Task: estimate the TASK result for Mg2Hg3S5 [I-4m2].
Answer: median energy of the optical transitions 6.405 eV

Task: estimate the PBEsol result for orthorhombic TaLu₂LaO₇ [Cmcm, orthorhombic].
Answer: median energy of the optical transitions 8.380 eV and hole mass (harmonic mean over directions) 1.474 m_e

Q: What does r2SCAN give for monoclinic CdCu₂SiTe₄ [C2, monoclinic]?
A: The median energy of the optical transitions is 3.539 eV and the energy relative to the I-42m order is 18.18 meV/atom.

Q: What does r2SCAN give for rhombohedral NbLa₂KO₆ [R3, rhombohedral]?
A: The median energy of the optical transitions is 8.433 eV.

Q: What does HSE06+BSE give for NaHSe [P4mm]?
A: The median energy of the optical transitions is 5.507 eV.

Q: What does LDA give for trigonal Ge₂Bi₂S₅ [P3̄m1, trigonal]?
A: The median energy of the optical transitions is 2.567 eV.

Task: estimate the revTPSS result for rhombohedral Fe₃TiHfAs₂ [R3m, rhombohedral].
Answer: median energy of the optical transitions 2.387 eV

Q: What does r2SCAN give for monoclinic GaAl₃NPAs₂ [Cm, monoclinic]?
A: The median energy of the optical transitions is 5.075 eV.